Crystal, Space group, Case, Method, Remark, "r_min(Ta–O), charge state q = +3 [Å]", "Distance of the Ta atom from the lattice site, charge +3 [Å]", "r_min(Ta–O), charge state q = +2 [Å]", "Distance of the Ta atom from the lattice site, charge +2 [Å]", "r_min(Ta–O), charge state q = +1 [Å]", "Distance of the Ta atom from the lattice site, charge +1 [Å]"
MgZnO₂, "Pmc2₁, orthorhombic", "substitutional Ta on the Zn site, ordered alloy", DD-RSH-CAM, this charge state isn't settled, 1.88, 0.25, 1.87, 0.21, 1.85, 0.16